{"compound": "amine-functionalized monoclinic HfO₂(001) bearing 3.8 bridging NH₂ and 3.8 bridging OH groups per square nanometer", "system": "Cl atom (bonded to N of the surface) of reacted Cl2 (split into Cl (on Hf) and Cl (on N)), θ = 0.95 nm⁻²", "method": "HSE06 ΔSCF on r²SCAN+rVV10 geometries", "remark": "not checked against measurements; the surface is metastable, as it has a lower form; other products may be lower; less sure, as electrons probably drifted into a level that the hole pulls down", "Cl 2p3/2 core-level shift (CLS) from Cl bonded to Cl in the free Cl₂ molecule [eV]": -3.43}
{"compound": "hydroxyl-covered monoclinic ZrO₂(1̄11) with a bridging OH density of 4.5 × 10¹⁴ cm⁻²", "system": "Cl atom (bonded to Mo, and to Zr of the surface; one of 2 alike) of intact adsorbed MoOCl4, θ = 0.75 nm⁻²", "method": "r²SCAN ΔSCF on r²SCAN+rVV10 geometries", "remark": "not checked against measurements; a bond of the surface opens", "Cl 2p3/2 core-level shift (CLS) from the line of Cl bound to Mo in gas-phase MoOCl₄ [eV]": -2.72, "ΔBE_initial(Cl 2p3/2) vs. Cl bonded to Mo in MoOCl₄(g) [eV]": -1.85, "Cl 2p3/2 BE shift due to final-state effects, referenced to Cl bound to Mo in MoOCl₄ vapor [eV]": -0.87}